First-principles data

| formula | space group | system | theory | density of states within about 0.2 eV of the Fermi level [states/eV per atom] |
|---|---|---|---|---|
| Sn2Si3C4Ge | R3m | +1% biaxial strain in the (0001) plane | r²SCAN | 0.080 |